With DFT-r2SCAN, we obtain for SrPdAuSi2 (I-4m2) (-1.2% uniaxial strain along [110]) a DOS near E_F (about ±0.2 eV) of 0.419 states/eV per atom, an energy relative to the unstrained structure of 0.783 meV per atom and a longitudinal stress in uniaxial tension (+) or compression (−) of -1.079 GPa.
With SevenNet-0 (machine-learned potential), we obtain for rhombohedral MgCdZnS3 (R3m) a compression modulus of 57 GPa.
With PET-OMat-S (machine-learned potential), we obtain for monoclinic CaLaAgS3 (P21/m) a formation enthalpy of -1.62 eV per atom.
Calculations on tetragonal Mo2IrRh (P4/mmm) (+0.8% (001) biaxial strain) with optB88-vdW yield an atomic volume of 15.1 Å^3/atom.